Computed values

r2SCAN meta-GGA gives Sn4S3Te [C2/m] a heat of formation of -0.35 eV per atom.
r²SCAN+D3(BJ)+SOC gives AlIn3Se8 [Cm] (remark: doubtful: it includes the strain energy of another functional's geometry) a heat of formation of -0.56 eV per atom.
HSE06 hybrid DFT gives CdCu2S4Si [I-42m] a heat of formation of -0.66 eV per atom.
PET-OMAD-S (machine-learned potential) gives Si6VW2 [Fmmm] a heat of formation of -0.48 eV per atom.
PBEsol+SOC gives Hf3SnC [Pm-3m] (remark: doubtful: it includes the strain energy of another functional's geometry) a heat of formation of -0.52 eV per atom.
HSE06 hybrid DFT gives AuGeP [R3m] a heat of formation of -0.13 eV per atom.
r2SCAN meta-GGA predicts that GaInLi2Te4 [I-42m] has a heat of formation of -0.75 eV per atom.
r²SCAN-L predicts that Li2GeSe3 [Imm2] (remark: doubtful: it includes the strain energy of another functional's geometry) has a heat of formation of -0.85 eV per atom.
MS1 gives InGa2BAs2P2 [Cm] a heat of formation of -0.15 eV per atom.
PET-MAD-S 1.6 (machine-learned potential) predicts that F2IRb [P63/mmc] has a heat of formation of -2.08 eV per atom.
r2SCAN meta-GGA predicts that BrI4Li5 [I4/mmm] has a heat of formation of -1.55 eV per atom.
RPA@r²SCAN predicts that B3CTi4 [Cm] has a heat of formation of -0.79 eV per atom.
MS-PBEl gives c-boron monoarsenide a heat of formation of -0.10 eV per atom.
revTPSS predicts that In2N5Sc2Y [R-3m] (remark: doubtful: it includes the strain energy of another functional's geometry) has a heat of formation of -1.06 eV per atom.
HSE06 hybrid DFT gives Au3RbS2 [P-3m1] a heat of formation of -0.53 eV per atom.
SevenNet-l3i5 (machine-learned potential) gives LiNPb [P63mc] a heat of formation of 0.01 eV per atom.